Simulation summary

We ran DFT-r2SCAN on rhombohedral In2 P1 Sb1 [R3m, rhombohedral] (under an applied pressure of 8 GPa) and found that its volume is 27 Å³ per atom. When monoclinic Co1 Ni2 Pt3 [C2/m, monoclinic] is calculated with EAM (force field), the bulk modulus is 218 GPa. We ran rev-vdW-DF2 on FePSe3 [C2/m] and found that its mean distance from the Se site to its first shell of neighbours is 2.351 Å. When tetragonal Ir1 O4 Sr2 [I4/mmm, tetragonal] (under an applied pressure of 4.5 GPa) is calculated with DFT-r2SCAN, the density of states within about 0.2 eV of the Fermi level is 0.488 states/eV per atom.